DFT results

We ran optB88-vdW//rev-vdW-DF2 on the reaction BH3* → BH2* + H* on Rh(211) precovered with 10.3 B per nm² (1.07 nm² cell) (remark: the same calculation in rev-vdW-DF2 missed its lab check on clean surfaces' barriers) and found that its E_TS − E_IS, with the adsorbed reactant as initial state is 0.33 eV, its transition-state energy relative to the separately adsorbed products is 0.72 eV, its apparent activation barrier, referenced to the gas-phase reactant is -2.07 eV and its change in transition-state energy from the clean surface, with both energies relative to the gas is 0.26 eV.